r²SCAN+rVV10 run on 1L-YOI/1L-SnSe2 finished: Eb = 11.2 meV Å⁻², d_interlayer = 3.71 Å, interface dipole energy = -0.0737 eV
r²SCAN+rVV10 run on 1L-PbBi2Te4/1L-MoS2 finished: Eb = 15.5 meV Å⁻², d_interlayer = 3.48 Å, interface dipole energy = -0.0981 eV